First-principles data

Ge5SSe3Te (R3m), (11-20) surface, 4.0 Å film / DFT-HSE06 / EA: 3.76 eV
alpha-Sr2VO4 (I4/mmm), Ta substituting for V, 1 in 5 / DFT-r2SCAN / near-EF spin polarization: 96.87 % / M_tot per cell: 5 μB / maximum local spin moment: 1.008 μB
Cr1 Ga1 Se3 (P2₁/m, monoclinic), isolated sheet, 1 layer / rVV10 / ΔHf: -0.41 eV atom⁻¹
SrCu3Ge2 (P63/mmc) / BEEF-vdW / density of states within about 0.4 eV of the Fermi energy: 0.393 states/eV per atom